Computed values

- O interstitial near the amorphous ZrO$_2$/amorphous Al$_2$O$_3$ interface, 5.3 Å into the amorphous ZrO2 from interface 1, bonded to 3 Zr at charge +2, bonded to 3 Zr at charge -2: HSE06 (remark: one site in one model; shallow levels aren't counted; the defect moves or rebonds away from this site; its depth differs with its charge) stable charge state at the a-ZrO$_2$ VBM 2 e, stable defect charge for the Fermi level at the bottom of the conduction band of amorphous ZrO$_2$ -2 e